DFT results

Within HISS, the N_B defect in hexagonal boron nitride (net spin 0 μB at charge +2 and 1 μB at charge +1) (remark: such values missed their lab check) is found to have a luminescence band width at 0 K for capture of an electron by the defect with charge +2 of 0.66 eV. Y-substituted polar orthorhombic HfO2 with Y on 6.25% of cation sites and 1.56% of the O sites vacant to compensate it (clamped to the polar phase's (111) plane at +2% biaxial strain, in its own lowest orientation, one quasi-random Hf30Y2O63 cell) was studied in HSE06 on r2SCAN+rVV10 geometries (remark: not checked against measurements), where its relative energy with respect to the ferroelectric Pca2_1 film equals 0.0 meV per formula unit. a shorted PbZr0.5Ti0.5O3-based FeCAP (P4mm phase, (001) orientation) with Ir(001) electrodes (16 cation planes thick, ending in (Zr,Ti)O2 below and PbO above, ordered alloy, fcc Ir strained to fit the film, abrupt single-domain model, polarized away from the top interface, at the interface that the polarization points toward) was studied in r2SCAN+rVV10 (remark: not checked against measurements), where its N_contacts/A for Zr(film)–Ir(electrode) equals 12.6 per nm², its minimum distance between Zr in the film and Ir in the electrode equals 2.83 angstrom and its average contact length d_avg from zirconium in the film to iridium in the electrode equals 2.86 angstrom. Within r2SCAN+rVV10//rev-vdW-DF2, the reaction SiIN(CH3)2* → SiN(CH3)2* + I* on Mo/Si-terminated tetragonal MoSi2(110) (remark: the same calculation in rev-vdW-DF2 missed its lab check; an adsorbate has partly split; the saddle has no imaginary mode on a rigid slab) is found to have an energy barrier for the surface reaction from the adsorbed initial state of 0.04 eV. An ordered monolayer of the phosphonic acid C7H9O3P (R-PO(OH)2 → RPO3H* + H*, R = benzyl, H* on a surface anion) on uncoated rutile-phase TiO2(110) was studied in rev-vdW-DF2 (remark: not checked against measurements; sensitive to the slab's thickness; a small difference, which magnifies errors; at one density or more, protons moved, so the layer isn't quite the equation's product), where its ΔE per added molecule (2.61 → 3.49 molecules/nm², ΔE < 0 favorable) equals -2.0 eV. one selenium atom on free-standing monolayer hexagonal BN with a four-atom pore made by removing one B and its three neighbours was studied in rev-vdW-DF2 on r2SCAN+rVV10 geometries (remark: r2SCAN+rVV10 missed the one such barrier measured; bonds of the sheet break open; partly strain, at r2SCAN+rVV10's lattice constant), where its ETS for permeation (relative to the free atom) equals -3.07 eV and its ΔETS (permeation, pristine-sheet adatom reference) equals -2.41 eV. Within r2SCAN ΔSCF on r2SCAN+rVV10 geometries, an N atom (bonded to 2 C, and to In of the surface) of intact adsorbed pyridine on bare InP(110) (coverage 0.68 per nm²) (remark: not checked against measurements; less sure, as electrons probably drifted into a level that the hole pulls down) is found to have a ΔEB(N 1s) vs. N bonded to 2 C in the free pyridine molecule of 0.10 eV and a final-state (screening) part of the N 1s shift (relative to N bonded to 2 C in gaseous pyridine) of -2.23 eV. The reaction O-H* + HfCp(NMe2)3 → O-Hf(C5H5)(NMe2)2* + HNMe2 (first ligand exchange) on amorphous HfO2 with a surface OH density of 6.7 nm⁻² (1.19 nm² cell) was studied in HSE06-D3(BJ)//r2SCAN+rVV10 (remark: not checked against measurements; includes a rearrangement of the surface; one patch of a glass that a learned potential made), where its ΔE_ads of the pre-reaction complex (negative when bound) equals -1.59 eV.